DFT results

Crystal; Space group; Case; Functional; Remark; Result
PbSnS2; C2/m; (010) surface, 16.4 Å film; DFT-r2SCAN; doubtful: the cells may differ in a second way, such as a distortion that only some of them made, so their differences needn't come from the stated change; ionization potential 4.46 eV
Co2Ni3Pt; #166; -; PET-OMat-S (machine-learned potential); -; bulk modulus 197 GPa
Ba2HfS8SnSr2; #6; -; HSE12s; doubtful: it includes the strain energy of another functional's geometry; energy of mixing from BaSrSnS4 and BaSrHfS4 in the P21/m structure 0.319 meV/atom
Al2Co2Ti; #160; -; PET-OMat-S (machine-learned potential); without LO-TO splitting; top optical phonon 334 cm⁻¹
Mn2Fe3Al3; Immm; (010) surface, 3.9 Å film; DFT-r2SCAN; doubtful: it includes the strain energy of another functional's geometry; surface energy 1.87 J/m²
chalcopyrite zinc tin arsenide; -; point defect Ta_{Zn}, substituted fraction x = 1/8; DFT-r2SCAN; -; "lattice constant a 5.899 Å; lattice constant c 11.82 Å; mean distance from the doped site to its 4 nearest neighbours 2.497 Å; change in volume per atom 1.654 %"
HfMgSc2; #166; -; DFT-HSE06; -; theoretical band gap 0.00 eV
Ag2GeHgTe4(100) surface; #121; 15.8 Å thin film; DFT-HSE06; -; theoretical band gap 1.05 eV